Formula	Symmetry	Case	Functional	Surface formation energy [J m⁻²]
Sr3SnCl8	I4/mmm	(101) surface	r²SCAN	0.3
Ta2CN (0 0 1)	P4/mmm	-	r²SCAN	1.5
Rb6SBr4 (10-11)	R-3c	-	r2SCAN+rVV10	0.2
Ti3Hf2Si4 (1 1 0)	P21/c	-	r²SCAN	2.2
Ga2SiS (1 1 0)	I-42d	-	r2SCAN+rVV10	0.9
NaHf3N4	C2/m	(201) surface	r²SCAN	1.4
CaGd4O7	P-1	(01-1) surface	r²SCAN	0.9
La2Pb2O7 (2 1 1)	Fd-3m	-	r²SCAN	1.3
AlNb4C3 MAX phase (10-11)	-	-	r²SCAN	2.4
Zn5Cu2Ru (1 0 3)	I4/mmm	-	r²SCAN	1.5
CoFeB (1 0 1)	Fmmm	-	r²SCAN	2.7
Sc2ZrO	Cmmm	(110) surface	r²SCAN	1.6